Computed values

r²SCAN on r²SCAN+rVV10 geometries run on hydroxyl-terminated α-Al2O3(0001) at a bridging OH coverage of 15.3 nm⁻², surface O atom (bonded to H and 2 Al, and to Ge of the adsorbate; donating 2 H bonds to O; 0.1 Å above the adsorbate-free surface's top heavy atom) beside intact adsorbed GeCl2, coverage 0.73 per nm² finished: Bader atomic charge q(O) in the electronic ground state = -1.46 e, net Bader charge of the core-ionized oxygen atom, core-hole charge included = -0.93 e
r²SCAN on r²SCAN+rVV10 geometries run on α-cristobalite SiO2(101) slab with single (Q3) silanols at a coverage of 4.9 nm⁻², surface O atom (bonded to Si, and to Ta of the adsorbate; 0.3 Å below the adsorbate-free surface's top heavy atom) beside the adsorbed product of the step Ta-O-H* + Hf(NMe2)4 → Ta-O-Hf(NMe2)3* + HNMe2 (earlier: TaCl5 binds at O-H and loses Cl as HCl, then H2O replaces the grafted group's Cl with OH, releasing HCl (four times)), coverage 0.61 per nm² (remark: the product may have lower forms) finished: Bader atomic charge q(O) in the electronic ground state = -1.45 e, net Bader charge of the core-ionized oxygen atom, core-hole charge included = -0.83 e
r²SCAN on r²SCAN+rVV10 geometries run on hydroxyl-covered monoclinic HfO2(-111) with OH densities of 2.3 nm⁻² (terminal) and 2.3 nm⁻² (bridging), surface O atom (bonded to Hf, and to Hf of the adsorbate; 0.3 Å above the adsorbate-free surface's top heavy atom; one of 2 alike) beside the adsorbed product of the step O-H* + (O)2Hf(NMe2)2* → (O)3Hf(NMe2)* + HNMe2 (earlier: Hf(NMe2)4 binds at O-H and loses NMe2 as HNMe2, then the grafted group loses NMe2 as HNMe2 to another O-H), coverage 0.76 per nm² (remark: the product may have lower forms) finished: Bader atomic charge q(O) in the electronic ground state = -1.22 e, net Bader charge of the core-ionized oxygen atom, core-hole charge included = -0.72 e, range of initial-state O 1s core-level shifts among like atoms (max − min) = 0.22 eV